## NaCu₄S₄ [P3̄m1], (101̄3) face
DFT-PBE results
γ_surf: 0.32 J/m²

## WOSe2 [P4/mbm], (100) surface
r2SCAN+rVV10 results
γ_surf: 0.80 J/m²

## delafossite AgScO₂ [R3̄m], (011̄2) face
r2SCAN+rVV10 results
γ_surf: 1.03 J/m²

## KAlSi [P4/nmm], (001) face
DFT-PBE results
γ_surf: 0.08 J/m²

## BaCu₃Zn₂ [P6/mmm], (101̄0) face
DFT (r2SCAN) results
γ_surf: 0.73 J/m²

## CuTi₂TaS₆ [R3̄], (21̄1̄6) face
r2SCAN+rVV10 results
γ_surf: 0.54 J/m²

## LaRuSi3 [I4mm], (110) surface
DFT (r2SCAN) results
γ_surf: 1.36 J/m²

## Ce₃Ta₂N₆ [I4/mmm], (101) face
DFT (r2SCAN) results
γ_surf: 1.33 J/m²